First-principles data

formula & symmetry & method & formation energy per atom [eV atom⁻¹] \\
\hline
Sn4Se2STe & No. 65 & r²SCAN & -0.36 \\